Compound; Space group; Case; Method; Remark; Result
GaIn2P2As; #8; neutral indium-on-gallium antisite defect (next to 1 As and 3 P), supercell size: 36 atoms, reference: pure elements; HSE06; doubtful: it includes the strain energy of another functional's geometry; defect formation energy 0.20 eV
ordered ZnS0.4Se0.2Te0.4; #160; neutral zinc vacancy (next to 3 S and 1 Se), supercell size: 40 atoms; PBEsol; -; "calculated largest E_g near the Fermi energy 1.092 eV; calculated HOMO-LUMO gap 0.000 eV"
Pt2PdSb2(11-20) surface; #166; 8.0 Å thick film; r2SCAN; -; DOS within ~0.2 eV of E_F 0.485 states/eV per atom
RuMgAs; #62; -; r2SCAN; -; "lattice constant a 6.637 Å; unit cell dimension b 4.059 Å; c-axis length 7.174 Å"